Simulation summary

Task: estimate the HSE06 hybrid DFT result for Cd4Zn3HgSe8 (Cm).
Answer: theoretical band gap 1.39 eV